Computed values

With r2SCAN meta-GGA, we obtain for monoclinic Na₃InO₃ in #14 a theoretical bandgap energy of 2.16 eV.